{"formula": "VMo", "sg": "Fd-3m", "case": "neutral V vacancy, 32-atom cell, V-rich", "xc": "r2SCAN", "formation energy E_f [eV]": 3.52}
{"formula": "TaSn2S4Se2", "sg": "C2/m", "case": "neutral Se interstitial, 27-atom cell, from the pure elements", "xc": "HSE06+D3(BJ)", "remark": "doubtful: it includes the strain energy of another functional's geometry", "formation energy E_f [eV]": 1.05}
{"formula": "Sr2AlGeAs", "sg": "P-1, triclinic", "case": "neutral Vac_Sr (8-fold site), 30-atom supercell, elemental reference states", "xc": "r2SCAN", "formation energy E_f [eV]": 3.73}
{"formula": "Fe2Co2PtNi3", "sg": "Pmm2, orthorhombic", "case": "neutral Vac_Pt, 32-atom supercell, elemental reference states", "xc": "optPBE-vdW", "remark": "doubtful: it includes the strain energy of another functional's geometry", "formation energy E_f [eV]": 1.80}
{"formula": "Sr3SeF3", "sg": "R-3", "case": "neutral F vacancy, 28-atom cell, from the pure elements", "xc": "HSE06", "formation energy E_f [eV]": 6.35}
{"formula": "La2IrIn8", "sg": "P4/mmm", "case": "neutral In interstitial, 33-atom cell, from the pure elements", "xc": "HSE06", "remark": "doubtful: it includes the strain energy of another functional's geometry", "formation energy E_f [eV]": 0.99}
{"formula": "SrMg6Al2", "sg": "P4/mmm, tetragonal", "case": "neutral N_i, 72-atom supercell, elemental reference states", "xc": "MS-B86bl", "remark": "doubtful: it includes the strain energy of another functional's geometry", "formation energy E_f [eV]": -0.65}
{"formula": "Y2InP", "sg": "R-3m", "case": "neutral Y-on-In antisite, 28-atom cell, from the pure elements", "xc": "vdW-DF3-opt1", "remark": "doubtful: it includes the strain energy of another functional's geometry", "formation energy E_f [eV]": 1.72}
{"formula": "RhCo8", "sg": "I4/mmm", "case": "neutral Co vacancy (next to 11 Co and 1 Rh), 27-atom cell, Rh-rich", "xc": "MACE-MPA-0 (machine-learned potential)", "formation energy E_f [eV]": 1.82}
{"formula": "Zn3GeSb4", "sg": "I-42m", "case": "neutral C interstitial, 32-atom cell, from the pure elements", "xc": "PBEsol", "formation energy E_f [eV]": 2.84}
{"formula": "Sb6Se4Te5", "sg": "P-1, triclinic", "case": "neutral Vac_Se (6-fold site), 30-atom supercell, elemental reference states", "xc": "MS-PBEl", "remark": "doubtful: it includes the strain energy of another functional's geometry", "formation energy E_f [eV]": 1.63}
{"formula": "TeSe2", "sg": "C2, monoclinic", "case": "neutral O_i, 24-atom cell, Te-rich growth conditions", "xc": "rVV10", "formation energy E_f [eV]": -0.31}